First-principles data

[GFN1-xTB (tight binding)] GeSi13 (R3m), +1% biaxial strain in the (0001) plane: harmonic average of the effective mass of holes over crystal directions = 0.304 m0
[r2SCAN] HfZr2TiO8 (C222), -2% uniaxial strain along [100] (remark: doubtful): harmonic average of the effective mass of holes over crystal directions = 3.115 m0
[PBE] GaAl3B2As6 (Cm): harmonic average of the effective mass of holes over crystal directions = 0.205 m0
[LAK] LuYO3 (P3m1), +3% biaxial strain in the (0001) plane: harmonic average of the effective mass of holes over crystal directions = 0.997 m0, E_strain = 19.93 meV per atom, average in-plane stress (tensile positive) = 8.069 GPa